| Crystal | Space group | System | Functional | Remark | Result |
|---|---|---|---|---|---|
| gas-phase dissociation WOF4(NHMe2) → WF4(NHMe2) + O | - | - | B2GP-PLYP-D3(BJ)//ωB97X-D3(BJ) | not checked against measurements | D_0 7.48 eV |
| reaction Al(CH3CH(CH2)CH3)* → Al* + CH3CH(CH2)CH3* on Al-terminated θ-CuAl2(001) | - | - | harmonic transition-state theory on optB88-vdW//rev-vdW-DF2 | the same calculation in rev-vdW-DF2 missed its lab check on barriers; the saddle has no imaginary mode on a rigid slab | lg(k$_{fwd}$/s⁻¹) at 200 °C 8.5; lg(k$_{fwd}$/s⁻¹) at 300 °C 9.1; lg(k$_{fwd}$/s⁻¹) at 400 °C 9.6; lg(k$_{rev}$/s⁻¹) at 300 °C, site-normalised, unit coverages 7.3 |
| bare Cu(111) | - | reaction [C6H6N]* + Hf(MeCp)2Me(OMe) → Me* + [C6H6N]Hf(MeCp)2(OMe) (Hf(MeCp)2Me(OMe) = methoxo(methyl)bis(methylcyclopentadienyl)hafnium) at a full inhibitor layer of aniline (bound by aniline → C6H6N* + ½ H2; 5.4 per nm²), 1.48 nm² cell, gas at 10 Pa | transition-state theory on r2SCAN+rVV10 | not checked against measurements; a surface atom is drawn up, over an unknown barrier; an inhibitor lifts off the surface, over an unknown barrier; from a constrained structure, not a true saddle; its electronic state is in doubt; the final products' energy is unknown; with estimated vibrations | log₁₀ of the net reaction rate per surface site (s⁻¹) at 150 °C, side reactions ignored -32.1; log₁₀ of the net reaction rate per surface site (s⁻¹) at 250 °C, side reactions ignored -26.6; log₁₀ of the net reaction rate per surface site (s⁻¹) at 350 °C, side reactions ignored -22.9 |
| antipolar Pbca phase of ZrO$_{2}$ with Sr substituted on 3.12% of the cation sites and 1.56% of the O sites vacant for charge compensation | - | in-plane cell vectors of the polar phase's (001) plane scaled by -1% biaxial strain, own orientation of lowest energy, one special quasi-random Zr$_{31}$SrO$_{63}$ cell | r2SCAN+rVV10 | not checked against measurements | relative energy with respect to the ferroelectric Pca2_1 film -18.3 meV per formula unit |
| gas-phase ion-pair formation e⁻ + SiH(NMe2)2 → Si(NMe2)2⁺ + H⁻ + e⁻ | - | - | B2GP-PLYP-D3(BJ)//ωB97X-D3(BJ) | not checked against measurements | thermodynamic threshold (T = 0 K) 8.70 eV |
| Mo(110) with subsurface interstitial B | - | most stable subsurface site at depths of 2.15 to 4.3 Å, 1.8 B per nm² | rev-vdW-DF2 | - | vertical position of B above the clean surface's outermost atoms -3.19 angstrom; distance from the boron atom to its nearest molybdenum neighbor 2.01 angstrom; q$_{Bader}$(B) -0.90 e |
| Al$_{5}$W | P6$_{3}$22, hexagonal | (10$\bar{1}$0) surface plane, outer planes as cut: Al3W/Al4/Al3W/Al2 at depths of 0.0/1.4/2.9/4.2 Å | rev-vdW-DF2 | not checked against measurements | γ$_{surf}$ 2.14 J m⁻² |
| a-InGaZnO (In:Ga:Zn = 1:1:2) | - | O atom (bonded to 1 In and 3 Zn at 1.94 to 2.08 Å), quenched sample no. 4, free of defects | r2SCAN | such values missed their lab check; a learned potential made the glass | oxygen-17 quadrupolar coupling C_Q -2.24 MHz; asymmetry η$_{Q}$ of the quadrupole coupling tensor 0.84 |
| wurtzite GaN with Zn on 25% of the cation sites and Mo on 8.33% of the cation sites | - | stress-free, one quasi-random Ga32Zn12Mo4N48 cell | r2SCAN+rVV10 | - | average effective coordination number of N 3.8; mean bond length of nitrogen atoms 1.950 angstrom |
| oxidation of the Si–H bond in the SiGe cluster model Si(GeH$_{3}$)$_{2}$(OH)–H by H$_{2}$O$_{2}$ in aqueous solution | - | 3 additional explicit water molecules, 1 M etchant, stepwise oxidation | PBE0-D3(BJ)/SMD//B3LYP-D4 | this method missed its lab check | Gibbs free energy of the reactant complex relative to the separated reactants at 25 °C 17.6 kJ/mol; relative Gibbs energy of the intermediate adduct (25 °C, separated reactants taken as zero) 81.6 kJ/mol; ΔG‡ of TS2 for H transfer with O–H formation, Si–H cleavage and O–O cleavage at 25 °C, measured from the separated reactants 103.3 kJ/mol; Gibbs free energy of the product complex relative to the separated reactants at 25 °C -418.0 kJ/mol |
| atomic N adsorbed on α-cristobalite SiO2(101) with 4.9 single silanols per nm² | - | coverage 0.61 per nm² | r2SCAN+rVV10 | at best metastable, as a reacted form is lower in r2SCAN+rVV10; a bond of the surface opens | surface deformation energy 4.06 eV; interaction energy (E$_{int}$) of the distorted fragments, adsorbate and surface -4.33 eV; nonlocal dispersion contribution to the adsorption energy -0.11 eV; adsorption ΔZPE 0.10 eV; highest harmonic wavenumber of the adsorbate 1133 1/cm |
| a-InGaZnO$_{4}$ (cooling rate 3 K/ps) | - | O atom (bonded to 3 Ga and 1 Zn; 2.46 Å from the defect) at an O vacancy holding one H (charge -1; as H on metal; the missing O was bonded to 1 Ga and 3 Zn; nearest metals Zn at 2.0 Å, Ga at 2.0 Å, In at 2.1 Å, Zn at 2.8 Å and Ga at 2.9 Å) | HSE06 on r2SCAN geometries | such values missed their lab check; a learned potential made the glass; metals trap two of the electrons, and in HSE06 such forms are almost never as stable as charge +1 | oxygen-17 quadrupolar coupling C_Q -3.26 MHz |
| CoCl$_{2}$(a) → CoCl(a) + Cl(a) on CoSi(100)-Co/Si | - | - | harmonic transition-state theory on optB88-vdW//rev-vdW-DF2 | the same calculation in rev-vdW-DF2 missed its lab check on barriers | lg(k$_{fwd}$/s⁻¹) at 200 °C 6.2; lg(k$_{fwd}$/s⁻¹) at 300 °C 7.4; lg(k$_{fwd}$/s⁻¹) at 400 °C 8.2; lg(k$_{rev}$/s⁻¹) at 300 °C, site-normalised, unit coverages 10.9; log10 γ at 300 °C, γ = reaction probability per gas-surface collision 0.0 |
| the gas-phase dissociative electron attachment e⁻ + GaMe(NH2)2 → Ga(NH2)2⁻ + CH3 | - | - | ωB97M-V//ωB97X-D3(BJ) | not checked against measurements | thermodynamic threshold (T = 0 K) 1.91 eV |
| bare (100) face of TiN | - | reaction Ru(chd)(CO)3 → Ru(chd)(CO)2* + CO* (Ru(chd)(CO)3 = tricarbonyl(1,3-cyclohexadiene)ruthenium) at a full inhibitor layer of butanal (bound by butanal → C4H7O* + ½ H2; 5.6 per nm²), less one molecule per cell,, 1.78 nm² periodic slab, gas held at 10 Pa | transition-state theory on rev-vdW-DF2//r2SCAN+rVV10 | not checked against measurements; its electronic state is in doubt; the product can fall back, so it assumes a further step that takes 1 s; with estimated vibrations | log₁₀ of the net reaction rate per surface site (s⁻¹) at 150 °C, side reactions ignored -28.9; log₁₀ of the net reaction rate per surface site (s⁻¹) at 250 °C, side reactions ignored -26.3; log₁₀ of the net reaction rate per surface site (s⁻¹) at 350 °C, side reactions ignored -24.5 |
| gaseous ZnEtBr | - | name: bromo(ethyl)zinc | CCSD(T)//ωB97X-D3(BJ) | not checked against measurements | adiabatic ionization potential 9.45 eV; EA_adiab 0.27 eV; vertical detachment energy (VDE) of the anion 1.32 eV |
| amorphous In-Ga oxide (In:Ga = 1:5) | - | O atom (bonded to 1 In and 2 Ga; 3.33 Å from the defect) at an O vacancy (charge 0; the missing O was bonded to 1 In and 2 Ga; nearest metals In at 1.5 Å, Ga at 1.8 Å, Ga at 2.5 Å, Ga at 3.4 Å and Ga at 3.7 Å) | LAK on r2SCAN geometries | such values missed their lab check; a learned potential made the glass | oxygen-17 quadrupolar coupling C_Q 5.04 MHz |
| gas-phase dissociation Ru(cod)(CO)3⁺ → Ru(CO)3⁺ + cod | - | cod: 1,5-cyclooctadiene | ωB97M-V//ωB97X-D3(BJ) | not checked against measurements; far from the other functionals | D(0 K) 3.06 eV |
| Si$_{2}$Ti | Fddd, orthorhombic | freestanding 1.24 nm thick membrane with (010) surface orientation, made, a < b < c, 18 atomic layers thick, both surfaces Si-terminated, cut 0.72 Å above the next Ti plane | PBEsol on rescaled r2SCAN geometries | this method missed its lab check on elements' work functions | work function 4.52 eV |
| ($\bar{1}$11)-oriented monoclinic HfO$_{2}$ after surface hydroxylation (2.3 × 10¹⁴ terminal and 2.3 × 10¹⁴ bridging OH groups/cm²) | - | B atom (bonded to 4 H and B; one of 2 alike) of intact adsorbed B2H6, surface coverage 0.76 nm⁻² | HSE06 ΔSCF on r2SCAN+rVV10 geometries | not checked against measurements; at best metastable, as a reacted form is lower | B 1s BE shift (reference: B attached to B and 4 H in B$_{2}$H$_{6}$ vapor) -1.16 eV |
| bixbyite In$_{2}$O$_{3}$ | Ia$\bar{3}$, cubic | Be substituting for In (BeIn), 24d site, 6-fold O coordination, mean distance 2.19 Å | r2SCAN | - | nearest-neighbour distance d$_{NN}$ of Be (neighbour: O), charge +3 1.59 angstrom; displacement of Be from the lattice site in charge state +3 0.85 angstrom; nearest-neighbour distance d$_{NN}$ of Be (neighbour: O), charge +2 1.66 angstrom; displacement of Be from the lattice site in charge state +2 0.66 angstrom; nearest-neighbour distance d$_{NN}$ of Be (neighbour: O), charge +1 1.65 angstrom; displacement of Be from the lattice site in charge state +1 0.55 angstrom |
| bulk diffusion of nickel in bcc tungsten | - | - | PBEsol | the same calculation in r2SCAN missed its lab check | Q (formation + migration) 4.77 eV |
| HfF4(100) | - | reaction Hf(CH3COO)* + 3 F* → Hf vacancy + HfF3(CH3COO)(g) at a top Hf atom (originally bonded to 6 F), 1.52 nm² cell | RPBE//r2SCAN+rVV10 | not checked against measurements | E$_{des}$(etch product) 0.99 eV |
| PtSi | Pnma | free-standing 1.08 nm thick (010) film, 6 atomic layers, 300 K, current along [100] | PBEsol + non-self-consistent spin-orbit coupling on rescaled r2SCAN geometries | not checked against measurements | ballistic conductance per unit width for a Fermi level shift of -0.2 eV 5.11 G₀/nm; ballistic conductance per unit width for a Fermi level shift of -0.1 eV 5.16 G₀/nm; ballistic conductance per unit width for a Fermi level shift of +0.1 eV 5.64 G₀/nm; ballistic conductance per unit width for a Fermi level shift of +0.2 eV 5.03 G₀/nm |